Formula & Space group & Theory & Formation energy [eV per atom] \\
\hline
cubic LiMn$_2$Si (lithium manganese silicide) & F$\bar{4}$3m, #216 & r2SCAN meta-GGA & -0.24 \\
trigonal Hf$_4$Te$_9$ (hafnium telluride) & P$\bar{3}$m1, #164 & r²SCAN+rVV10 & -0.83 \\
tetragonal RbMnAs (rubidium manganese arsenide) & P4/nmm, #129 & r²SCAN+rVV10 & -0.66 \\
orthorhombic Nb$_5$Si$_4$ (niobium silicide) & Pnma, #62 & r2SCAN meta-GGA & -0.65 \\
tetragonal Sr-In compound Sr$_{19}$In$_{13}$ & P4/m, #83 & r2SCAN meta-GGA & -0.45 \\
triclinic Zr$_{15}$CrO$_7$N$_{17}$ & P1, #1 & r2SCAN meta-GGA & -2.19 \\
monoclinic K$_3$Ba$_2$TaO$_6$ (potassium barium tantalum oxide) & C2/m, #12 & r²SCAN+rVV10 & -2.60 \\
triclinic Pt$_{19}$Ag$_6$Au$_5$B$_4$ (platinum silver gold boride) & P1, #1 & r2SCAN meta-GGA & -0.12 \\